{"formula": "N occupying the oxygen site in amorphous 2:1:1 In-Ga-Zn oxide", "case": "O site with Zn–O = 1.98 Å and In–O = 2.07, 2.15, 2.28 Å before defect formation", "xc": "HSE06 (relaxed in HSE06)", "remark": "a learned potential made the glass; not checked against measurements, and a related check on crystals missed; one site in one model", "reaction energy of filling the O vacancy (negative if favourable) (from ½N2, charge 0 when empty and -1 when filled, Fermi level at the conduction band minimum) [eV]": 1.26, "reaction energy of filling the O vacancy (negative if favourable) (from ½N2, charge +2 when empty and -1 when filled, Fermi level at the conduction band minimum) [eV]": 0.87}
{"formula": "substitutional F at the O site in low-density amorphous InGaZnO4 (ρ = 5.53 g/cm³)", "case": "nearest neighbors of the original O atom: Ga (1.86 Å), Zn (1.94 Å), In (2.32 Å), In (2.40 Å)", "xc": "HSE06 (relaxed in HSE06)", "remark": "a learned potential made the glass; not checked against measurements; one site in one model", "reaction energy of filling the O vacancy (negative if favourable) (from ½F2, charge 0 when empty and +1 when filled, Fermi level at the conduction band minimum) [eV]": -4.28, "reaction energy of filling the O vacancy (negative if favourable) (from ½F2, charge +2 when empty and +1 when filled, Fermi level at the conduction band minimum) [eV]": -4.54}
{"formula": "Cl occupying the oxygen site in amorphous 1:2:1 In-Ga-Zn oxide", "case": "O site, d(O–Ga) = 1.84, 1.93 Å, d(O–In) = 2.10 Å and d(O–Zn) = 2.30 Å in the defect-free cell", "xc": "HSE06 (relaxed in HSE06)", "remark": "a learned potential made the glass; not checked against measurements; one site in one model; includes a lasting rearrangement of the glass", "reaction energy of filling the O vacancy (negative if favourable) (from ½Cl2, charge 0 when empty and +1 when filled, Fermi level at the conduction band minimum) [eV]": -0.84, "reaction energy of filling the O vacancy (negative if favourable) (from ½Cl2, charge +2 when empty and +1 when filled, Fermi level at the conduction band minimum) [eV]": -1.64}
{"formula": "N occupying the oxygen site in amorphous 3:1:1 In-Ga-Zn oxide", "case": "first shell of the O site before the defect is introduced: Zn at 1.91 Å, In at 2.02 and 2.03 Å", "xc": "HISS", "remark": "a learned potential made the glass; not checked against measurements, and a related check on crystals missed; one site in one model", "reaction energy of filling the O vacancy (negative if favourable) (from ½N2, charge 0 when empty and -1 when filled, Fermi level at the conduction band minimum) [eV]": 0.74}
{"formula": "Cl on O's site in amorphous In-Ga oxide (In:Ga = 1:5)", "case": "at an O site originally bonded to Ga at 1.87 Å, Ga at 1.91 Å, Ga at 1.92 Å", "xc": "r2SCAN meta-GGA", "remark": "a learned potential made the glass; not checked against measurements; one site in one model", "reaction energy of filling the O vacancy (negative if favourable) (from ½Cl2, charge 0 when empty and +1 when filled, Fermi level at the conduction band minimum) [eV]": -1.92, "reaction energy of filling the O vacancy (negative if favourable) (from ½Cl2, charge +2 when empty and +1 when filled, Fermi level at the conduction band minimum) [eV]": -1.24}
{"formula": "F occupying the oxygen site in amorphous 2:1:2 In-Ga-Zn oxide", "case": "nearest neighbors of the original O atom: Zn (1.88 Å), Ga (2.07 Å), In (2.16 Å), In (2.34 Å)", "xc": "r2SCAN meta-GGA", "remark": "a learned potential made the glass; not checked against measurements; one site in one model", "reaction energy of filling the O vacancy (negative if favourable) (from ½F2, charge 0 when empty and +1 when filled, Fermi level at the conduction band minimum) [eV]": -5.14, "reaction energy of filling the O vacancy (negative if favourable) (from ½F2, charge +2 when empty and +1 when filled, Fermi level at the conduction band minimum) [eV]": -4.27}
{"formula": "single N-for-O substitution in amorphous-phase Ga2O3", "case": "at the position of a host O atom formerly bound to Ga (1.85 Å), Ga (1.85 Å) and Ga (1.96 Å)", "xc": "HISS", "remark": "a learned potential made the glass; not checked against measurements, and a related check on crystals missed; one site in one model", "reaction energy of filling the O vacancy (negative if favourable) (from ½N2, charge 0 when empty and -1 when filled, Fermi level at the conduction band minimum) [eV]": -0.39, "reaction energy of filling the O vacancy (negative if favourable) (from ½N2, charge +2 when empty and -1 when filled, Fermi level at the conduction band minimum) [eV]": -2.57}
{"formula": "N occupying the oxygen site in amorphous 4:2:3 In-Ga-Zn oxide", "case": "O site, defect-free cell: d(O–Ga) = 1.82 Å, d(O–Zn) = 1.97, 2.02 Å, d(O–In) = 2.26 Å", "xc": "HISS", "remark": "a learned potential made the glass; not checked against measurements, and a related check on crystals missed; one site in one model", "reaction energy of filling the O vacancy (negative if favourable) (from ½N2, charge 0 when empty and -1 when filled, Fermi level at the conduction band minimum) [eV]": -0.21, "reaction energy of filling the O vacancy (negative if favourable) (from ½N2, charge +2 when empty and -1 when filled, Fermi level at the conduction band minimum) [eV]": -0.33}
{"formula": "F on O's site in amorphous In-Ga-Zn oxide (In:Ga:Zn = 4:1:1)", "case": "mean over sites", "xc": "HSE06 hybrid DFT", "remark": "a learned potential made the glass; not checked against measurements; the sites that gave a value needn't be typical", "reaction energy of filling the O vacancy (negative if favourable) (from ½F2, charge 0 when empty and +1 when filled, Fermi level at the conduction band minimum) [eV]": -4.72, "reaction energy of filling the O vacancy (negative if favourable) (from ½F2, charge +2 when empty and +1 when filled, Fermi level at the conduction band minimum) [eV]": -3.99}
{"formula": "N occupying the oxygen site in amorphous 5:1:3 In-Ga-Zn oxide", "case": "per-site values, averaged", "xc": "r2SCAN meta-GGA", "remark": "a learned potential made the glass; not checked against measurements, and a related check on crystals missed; the sites that gave a value needn't be typical", "reaction energy of filling the O vacancy (negative if favourable) (from ½N2, charge 0 when empty and -1 when filled, Fermi level at the conduction band minimum) [eV]": 0.74, "reaction energy of filling the O vacancy (negative if favourable) (from ½N2, charge +2 when empty and -1 when filled, Fermi level at the conduction band minimum) [eV]": 1.67}
{"formula": "F occupying the oxygen site in amorphous 1:3:2 In-Ga-Zn oxide", "case": "in place of an O atom that had two Ga neighbors at 1.82 and 1.88 Å and one Zn neighbor at 1.94 Å", "xc": "DD-PBE0", "remark": "a learned potential made the glass; not checked against measurements; one site in one model", "reaction energy of filling the O vacancy (negative if favourable) (from ½F2, charge 0 when empty and +1 when filled, Fermi level at the conduction band minimum) [eV]": -3.44, "reaction energy of filling the O vacancy (negative if favourable) (from ½F2, charge +2 when empty and +1 when filled, Fermi level at the conduction band minimum) [eV]": -5.77}
{"formula": "one F atom replacing one O atom in amorphous In-Zn oxide (In:Zn atomic ratio 1:3)", "case": "O site originally coordinated by three Zn at 1.95, 1.98 and 2.01 Å and one In at 2.22 Å", "xc": "r2SCAN meta-GGA", "remark": "a learned potential made the glass; not checked against measurements; one site in one model", "reaction energy of filling the O vacancy (negative if favourable) (from ½F2, charge 0 when empty and +1 when filled, Fermi level at the conduction band minimum) [eV]": -4.79, "reaction energy of filling the O vacancy (negative if favourable) (from ½F2, charge +2 when empty and +1 when filled, Fermi level at the conduction band minimum) [eV]": -5.25}
{"formula": "one N atom replacing one O atom in amorphous Ga-Zn oxide (Ga:Zn atomic ratio 1:2)", "case": "O site with Ga–O = 1.89 Å and Zn–O = 1.96, 2.01, 2.02 Å before defect formation", "xc": "HSE06 hybrid DFT", "remark": "a learned potential made the glass; not checked against measurements, and a related check on crystals missed; one site in one model", "reaction energy of filling the O vacancy (negative if favourable) (from ½N2, charge 0 when empty and -1 when filled, Fermi level at the conduction band minimum) [eV]": 0.21, "reaction energy of filling the O vacancy (negative if favourable) (from ½N2, charge +2 when empty and -1 when filled, Fermi level at the conduction band minimum) [eV]": -0.33}
{"formula": "Cl on O's site in amorphous In-Zn oxide (In:Zn = 1:2)", "case": "at an O site originally bonded to Zn at 1.88 Å, In at 2.03 Å, In at 2.05 Å", "xc": "HSE06 hybrid DFT", "remark": "a learned potential made the glass; not checked against measurements; one site in one model; includes a lasting rearrangement of the glass", "reaction energy of filling the O vacancy (negative if favourable) (from ½Cl2, charge 0 when empty and +1 when filled, Fermi level at the conduction band minimum) [eV]": -1.29, "reaction energy of filling the O vacancy (negative if favourable) (from ½Cl2, charge +2 when empty and +1 when filled, Fermi level at the conduction band minimum) [eV]": -2.34}
{"formula": "one F atom replacing one O atom in amorphous Ga-Zn oxide (Ga:Zn atomic ratio 2:1)", "case": "at the position of a host O atom formerly bound to Ga (1.89 Å), Ga (1.93 Å) and Ga (1.96 Å)", "xc": "HISS", "remark": "a learned potential made the glass; not checked against measurements; one site in one model", "reaction energy of filling the O vacancy (negative if favourable) (from ½F2, charge 0 when empty and +1 when filled, Fermi level at the conduction band minimum) [eV]": -4.74, "reaction energy of filling the O vacancy (negative if favourable) (from ½F2, charge +2 when empty and +1 when filled, Fermi level at the conduction band minimum) [eV]": -5.14}
{"formula": "F on O's site in amorphous In-Ga-Zn oxide (In:Ga:Zn = 1:1:2)", "case": "at an O site originally bonded to Ga at 1.83 Å, Zn at 1.95 Å, Zn at 1.97 Å, Zn at 2.05 Å", "xc": "HSE06 (relaxed in HSE06)", "remark": "a learned potential made the glass; not checked against measurements; one site in one model", "reaction energy of filling the O vacancy (negative if favourable) (from ½F2, charge 0 when empty and +1 when filled, Fermi level at the conduction band minimum) [eV]": -4.04, "reaction energy of filling the O vacancy (negative if favourable) (from ½F2, charge +2 when empty and +1 when filled, Fermi level at the conduction band minimum) [eV]": -4.90}
{"formula": "F on O's site in amorphous In-Ga oxide (In:Ga = 1:2)", "case": "at an O site originally bonded to Ga at 1.82 Å, In at 2.10 Å, In at 2.21 Å", "xc": "HISS", "remark": "a learned potential made the glass; not checked against measurements; one site in one model", "reaction energy of filling the O vacancy (negative if favourable) (from ½F2, charge 0 when empty and +1 when filled, Fermi level at the conduction band minimum) [eV]": -4.17, "reaction energy of filling the O vacancy (negative if favourable) (from ½F2, charge +2 when empty and +1 when filled, Fermi level at the conduction band minimum) [eV]": -5.49}
{"formula": "F occupying the oxygen site in amorphous 1:3:6 In-Ga-Zn oxide", "case": "at an O position whose bonds to Zn were 1.97, 1.97, 1.98 and 2.07 Å long before the defect was created", "xc": "r2SCAN meta-GGA", "remark": "a learned potential made the glass; not checked against measurements; one site in one model", "reaction energy of filling the O vacancy (negative if favourable) (from ½F2, charge 0 when empty and +1 when filled, Fermi level at the conduction band minimum) [eV]": -4.63, "reaction energy of filling the O vacancy (negative if favourable) (from ½F2, charge +2 when empty and +1 when filled, Fermi level at the conduction band minimum) [eV]": -4.65}
{"formula": "one N atom replacing one O atom in amorphous In-Ga oxide (In:Ga atomic ratio 1:1)", "case": "in place of an O atom that had two Ga neighbors at 1.84 and 1.84 Å and one In neighbor at 2.18 Å", "xc": "DD-PBE0", "remark": "a learned potential made the glass; not checked against measurements, and a related check on crystals missed; one site in one model", "reaction energy of filling the O vacancy (negative if favourable) (from ½N2, charge 0 when empty and -1 when filled, Fermi level at the conduction band minimum) [eV]": -0.28, "reaction energy of filling the O vacancy (negative if favourable) (from ½N2, charge +2 when empty and -1 when filled, Fermi level at the conduction band minimum) [eV]": -0.72}
{"formula": "one F atom replacing one O atom in amorphous In-Ga oxide (In:Ga atomic ratio 2:1)", "case": "in place of an O atom that had two Ga neighbors at 1.86 and 1.94 Å and one In neighbor at 2.26 Å", "xc": "HSE06 (relaxed in HSE06)", "remark": "a learned potential made the glass; not checked against measurements; one site in one model", "reaction energy of filling the O vacancy (negative if favourable) (from ½F2, charge 0 when empty and +1 when filled, Fermi level at the conduction band minimum) [eV]": -5.14, "reaction energy of filling the O vacancy (negative if favourable) (from ½F2, charge +2 when empty and +1 when filled, Fermi level at the conduction band minimum) [eV]": -3.63}
{"formula": "one F atom replacing one O atom in amorphous In-Ga oxide (In:Ga atomic ratio 3:1)", "case": "O site with Ga–O = 1.91 Å and In–O = 2.20, 2.21, 2.33 Å before defect formation", "xc": "HSE06 hybrid DFT", "remark": "a learned potential made the glass; not checked against measurements; one site in one model", "reaction energy of filling the O vacancy (negative if favourable) (from ½F2, charge 0 when empty and +1 when filled, Fermi level at the conduction band minimum) [eV]": -4.73, "reaction energy of filling the O vacancy (negative if favourable) (from ½F2, charge +2 when empty and +1 when filled, Fermi level at the conduction band minimum) [eV]": -3.77}
{"formula": "N on O's site in amorphous In-Ga-Zn oxide (In:Ga:Zn = 1:4:1)", "case": "at an O site originally bonded to Ga at 1.82 Å, Ga at 2.03 Å, Ga at 2.18 Å, In at 2.34 Å", "xc": "HISS", "remark": "a learned potential made the glass; not checked against measurements, and a related check on crystals missed; one site in one model", "reaction energy of filling the O vacancy (negative if favourable) (from ½N2, charge 0 when empty and -1 when filled, Fermi level at the conduction band minimum) [eV]": -1.25, "reaction energy of filling the O vacancy (negative if favourable) (from ½N2, charge +2 when empty and -1 when filled, Fermi level at the conduction band minimum) [eV]": -2.57}
{"formula": "one Cl atom replacing one O atom in amorphous In-Zn oxide (In:Zn atomic ratio 5:1)", "case": "at the position of a host O atom formerly bound to In (2.04 Å), In (2.07 Å) and In (2.11 Å)", "xc": "DD-PBE0", "remark": "a learned potential made the glass; not checked against measurements; one site in one model", "reaction energy of filling the O vacancy (negative if favourable) (from ½Cl2, charge 0 when empty and +1 when filled, Fermi level at the conduction band minimum) [eV]": -1.65, "reaction energy of filling the O vacancy (negative if favourable) (from ½Cl2, charge +2 when empty and +1 when filled, Fermi level at the conduction band minimum) [eV]": -2.02}
{"formula": "F occupying the oxygen site in amorphous 3:1:2 In-Ga-Zn oxide", "case": "at the position of a host O atom formerly bound to In (2.09 Å), In (2.10 Å) and In (2.15 Å)", "xc": "HSE06 (relaxed in HSE06)", "remark": "a learned potential made the glass; not checked against measurements; one site in one model", "reaction energy of filling the O vacancy (negative if favourable) (from ½F2, charge 0 when empty and +1 when filled, Fermi level at the conduction band minimum) [eV]": -4.44, "reaction energy of filling the O vacancy (negative if favourable) (from ½F2, charge +2 when empty and +1 when filled, Fermi level at the conduction band minimum) [eV]": -3.69}